Compound & Space group & Method & Formation enthalpy [eV/atom] \\
\hline
Cs2PbBr6 & Fm-3m & hybrid DFT (HSE06) & -1.3 \\
SnBa$_{2}$S$_{3}$ & C2/c, #15 & DFT (PBEsol) & -1.6 \\
Ba$_{4}$Se$_{3}$Te & I4/mmm, #139 & WC & -2.0 \\
ZnCdAl2Cl8 & P1 & rVV10 & -1.5 \\
SnTaS$_{3}$Se & P3m1, #156 & rVV10 & -0.6 \\
FeRbF$_{6}$ & R$\bar{3}$m, #166 & r²SCAN+rVV10 & -2.4 \\
CuBa$_{4}$ & Pm$\bar{3}$m, #221 & DFT (PBEsol) & 0.1 \\
Zr6In2N & Fm-3m & WC & -0.6 \\